Calculated properties

We ran LAK with a full core hole on r²SCAN geometries on an O atom (neighbours Zn at 1.97 Å (which has 4 O), In at 2.11 Å (4 O), In at 2.17 Å (6 O); 2.33 Å from the defect) at an O vacancy (charge +2; the missing O was bonded to 3 In and 1 Zn; nearest metals In at 2.1 Å, In at 2.2 Å, Zn at 2.3 Å, In at 2.7 Å and Zn at 3.2 Å) in amorphous In-Zn-O with In:Zn = 2:1 (convolved with a 1 eV broadening function, energies calibrated on the observed peak of ZnO) (remark: not checked against measurements; a learned potential made the glass; includes a lasting rearrangement of the glass) and found that its peak cross-section of the O K-edge absorption (1st of 5 peaks) is 0.80 Mb, its peak cross-section of the O K-edge absorption (2nd of 5 peaks) is 0.77 Mb, its peak cross-section of the O K-edge absorption (3rd of 5 peaks) is 0.75 Mb, its peak cross-section of the O K-edge absorption (4th of 5 peaks) is 0.42 Mb and its peak cross-section of the O K-edge absorption (5th of 5 peaks) is 0.36 Mb.

We ran RPBE//rev-vdW-DF2 on the reaction MoH2Cp2* → MoHCp2* + H* on Si-terminated Mo5Si3(110) (remark: the top lies below the separated reactants or products) and found that its energy of the transition state relative to the gas-phase reactant is -0.06 eV.

When the aqueous conversion of [Ce(C4H5NO4)(H2O)6]⁺ (tricapped trigonal prismatic, doublet, ligand bound by 1 amine N and 2 carboxyl O) to [Ce(C4H6NO4)(OH)(H2O)5]⁺ (square antiprismatic, doublet, ligand bound by 2 carboxyl O, protonated at amine N) (balanced by liquid water; ligand, in any protonation state: iminodiacetate) is calculated with ωB97M-V/SMD//B3LYP-D4 with no outer waters (remark: not checked against measurements; a structure keeps a stray imaginary mode), the standard Gibbs energy change at 25 °C is 31.1 kJ/mol.

When the Ni-decorated Σ5(001) twist GB in fcc-Rh (substitutional (Rh replaced), solute loading 2.77 atoms per nm²) is calculated with r²SCAN + Landauer transport (remark: this method missed its lab check on pure metals' clean boundaries; what a magnetic solute adds depends strongly on the functional; the functionals differ on the solute's moment; may not be converged), the specific resistance of one spin channel alone (spin up) is 0.982 fΩ m² and the specific resistance of one spin channel alone (spin down) is 0.855 fΩ m².

When the reaction CH3* + H* → CH4(g) (recombinative desorption) at two bonded surface atoms (In-CH3 and Sb-H) on otherwise adsorbate-free InSb(110) surface (1.80 nm² surface cell) is calculated with RPBE//r²SCAN+rVV10 (remark: not checked against measurements), the reaction energy (to the separated products) is -1.10 eV, the reaction energy (to the adsorbed products, before desorption) is -0.99 eV and the desorption energy of the gaseous product is -0.11 eV.

When a surface Si atom (bonded to H and 2 Si, and to C of the adsorbate; 1.4 Å below the adsorbate-free surface's top heavy atom) beside reacted CH2 (inserted into a surface Si-Si bond) on Si(100)-(2×1), with one OH and one H on each dimer, and every OH on the same side of the row (coverage 0.85 per nm²) is calculated with r²SCAN on r²SCAN+rVV10 geometries (remark: the surface is metastable, as it has a lower form; other products may be lower), the Bader charge of Si (ground state) is 1.44 e and the Bader charge of Si (with the core hole, counting its charge) is 0.05 e.

We ran DD-RSH-CAM on a substitutional antimony impurity at the phosphorus site in ordered In₀.₂₅Al₀.₇₅P (P-43m) (atomically ordered alloy) and found that its emission width at 300 K (electron capture at charge +1) is 0.30 eV.

When a recoiling Si atom in SiGe (F-43m) (bonded to 4 Ge, 144-atom cell at 0 K, kicked along [-1 0.15 0.55], 46° from pointing at a bonded neighbour, on a line that passes 1.1 Å from the Ge atom 4.5 Å ahead) is calculated with r²SCAN molecular dynamics (remark: not checked against measurements; may depend on the cell's size, as an interstitial ended nearer an image of its vacancy; the damage lies in a narrow window, as a stronger kick left none; from the kinematics of one head-on collision with a free atom), the minimum H ion energy to give the threshold recoil (for any lasting damage) is 212 eV, the minimum He ion energy to give the threshold recoil (for any lasting damage) is 65.0 eV, the minimum B ion energy to give the threshold recoil (for any lasting damage) is 35.4 eV, the minimum F ion energy to give the threshold recoil (for any lasting damage) is 29.5 eV, the minimum Ar ion energy to give the threshold recoil (for any lasting damage) is 29.3 eV and the minimum As ion energy to give the threshold recoil (for any lasting damage) is 35.8 eV.

When an O vacancy decorated with SH near the interface of amorphous SiO₂ on amorphous InGaZnO₄ (d_int = 0.8 Å (in a-InGaZnO₄, from interface #1)) is calculated with DFT (r2SCAN) (remark: one site in one model; the glass itself may hold the carrier; the passivant doesn't stay bonded at the defect; includes a wider rearrangement of the stack; an unsure charge correction; the same calculation in HSE06 missed its lab check), the transition level above valence band of amorphous InGaZnO4 (+6/+5) is 0.49 eV and the transition level above valence band of amorphous InGaZnO4 (+5/+1) is 0.95 eV.

When polar orthorhombic (Pca21) ZrO2 with La on 6.25% of the cation sites and Nb on 6.25% of the cation sites ((001) film at 0% biaxial strain, one quasi-random Zr28La2Nb2O64 cell, lowest unconstrained path found for polarization reversal in 32 formula units) is calculated with DFT (LDA) (remark: not checked against measurements), the switching barrier is 15.7 meV per formula unit.

We ran ωB97M-V//ωB97X-D3(BJ) on the gas-phase dissociation HfCl3(SMe)⁺ → HfCl3 + SMe⁺ (rearranged) (remark: not checked against measurements) and found that its dissociation energy at 0 K is 2.48 eV.

We ran CCSD(T)//ωB97X-D3(BJ) on the gas-phase ion-pair formation e⁻ + Zr(MeCp)(OMe) → Zr(MeCp)⁺ + OCH3⁻ + e⁻ (remark: not checked against measurements) and found that its thermochemical threshold energy at 0 K is 9.18 eV.